We ran r2SCAN meta-GGA on tetragonal (P42/nmc) HfO2 with Sc on 6.25% of the cation sites and compensating vacancies on 1.56% of the O sites (clamped to the polar phase's (001) plane at 0% biaxial strain, in its own lowest orientation, one quasi-random Hf30Sc2O63 cell) (remark: not checked against measurements; the tetragonal cell is distorted, and is tetragonal only on average) and found that its average ion-clamped dielectric constant ε_∞ is 4.65.

We ran LAK with a full core hole on r²SCAN geometries on an O atom (neighbours In at 2.06 Å (which has 6 O), In at 2.07 Å (5 O), In at 2.18 Å (6 O)) in amorphous InGaZnO_x (In/Ga/Zn molar ratio 4/1/1) (non-defective cell, melt-quench realization 1, spectrum broadened by 1 eV, photon energies calibrated using the experimental ZnO peak) (remark: such values missed their lab check; a learned potential made the glass) and found that its X-ray absorption onset E_onset at the O K edge (0.25 Mb criterion) is 530.98 eV, its O K-edge XAS centroid (528–548 eV) is 538.26 eV, its E_peak (O K-edge XAS, peak 1 of 3) is 533.2 eV, its O K-edge NEXAFS peak energy (2nd peak out of 3) is 537.2 eV and its O K-edge photoabsorption peak location (no. 3 of 3) is 540.4 eV.

When the reaction PH2* → PH* + H* (decomposition of an adsorbed fragment; the group's H moves to a surface Si atom that is two bonds from its site) at two neighbouring top atoms (Si-PH2 and bare Si) on otherwise H-covered (0001) surface of 4H-SiC (cell cross-section 0.98 nm² parallel to the surface) is calculated with transition-state theory on RPBE//r²SCAN+rVV10 (remark: r2SCAN+rVV10 missed its lab check on barriers), the log10 of k in 1/s for the activated step at a temperature of 1100 °C is 11.7, the log10 of k in 1/s for the activated step at a temperature of 1350 °C is 11.9 and the log10 of k in 1/s for the activated step at a temperature of 1600 °C is 12.0.

When a Zn atom (bonded to 5 O; 3.98 Å from the defect) at interstitial H (charge -1; as H on metal; nearest metals Ga at 1.8 Å, Zn at 1.8 Å, Zn at 2.0 Å, Ga at 2.7 Å and In at 3.5 Å) in amorphous InGaZnO4 (cooled at 270 K/ps) is calculated with LAK on r²SCAN geometries (remark: such values missed their lab check; a learned potential made the glass; usually not the lowest form at this charge; the sign means little, as η is near 1), the ⁶⁷Zn quadrupolar coupling constant C_Q is 17.7 MHz.